Calculated properties

DFT (r2SCAN) predicts that the perfect 60° dislocation in AlSb (aluminium antimonide) [F4̄3m] (Burgers vector 1/2⟨110⟩, line along ⟨110⟩, glide plane (111), core structure: glide set, with a 5/7 ring and a single period, dipole array with cores 21 Å apart) (remark: not checked against measurements) has an E_core + E_el per unit length, mean of Al and Sb cores of 0.821 eV/Å, a pre-logarithmic factor of the dislocation elastic energy of 0.384 eV/Å and an excess volume per unit length, mean of the Al and Sb cores of 0.5 Å³/Å.
dielectric-dependent r2SCAN hybrid on r2SCAN geometries gives the perfect basal screw dislocation in ZnO (zinc monoxide) [P6₃mc] (Burgers vector 1/3⟨11-20⟩, line along ⟨11-20⟩, core structure: shuffle set, in the middle of a six-membered ring, dipole array with cores 16 Å apart) (remark: not checked against measurements) an E_core + E_el per unit length of dislocation of 0.631 eV/Å.
dielectric-dependent r2SCAN hybrid on r2SCAN geometries predicts that the 90° Shockley partial in C (carbon) [Fd3̄m] (Burgers vector 1/6⟨112⟩, line along ⟨110⟩, glide plane (111), core structure: glide set, with the single-period reconstruction, dipole array with cores 12 Å apart) (remark: not checked against measurements) has an E_core + E_el + E_SF per unit length of dislocation of 2.301 eV/Å.
dielectric-dependent r2SCAN hybrid on r2SCAN geometries gives the Frank partial of vacancy type in InP (indium monophosphide) [F4̄3m] (partial with b = 1/3⟨111⟩ bounding a (111) stacking fault, ξ ∥ ⟨110⟩, lowest-energy core of those found, dipole supercell with cores 18 Å apart) (remark: not checked against measurements; a split core, whose energy depends on the cell) an average line energy of the In- and P-terminated dislocation cores, sum of core, elastic strain and fault terms of 0.808 eV/Å.